Calculated properties

Formula & Case & Theory & Remark & log10 of the W(110)/SiO$_2$ uptake rate ratio at 150 °C & log10 of the W(110)/SiO$_2$ uptake rate ratio at 250 °C & log10 of the W(110)/SiO$_2$ uptake rate ratio at 350 °C \\
\hline
bare W(110) vs. a-SiO$_2$ (4.1 OH/nm²) & initial uptake of HfCl4 after the inhibitor p-toluidine (100 Pa; a layer with a one-molecule gap in each cell wherever it stays), precursor gas at 10 Pa & transition-state theory on optB88-vdW//r2SCAN+rVV10 (no better than guessing on published processes) & r2SCAN+rVV10 missed its lab check on sticking probabilities; first steps on ideal surfaces, not a film's selectivity; one patch of a glass that a learned potential made; the slab has a lower form; this approach missed its lab check on selectivity; uptake on W(110) may be too high & 0.0 & 0.0 & 0.1 \\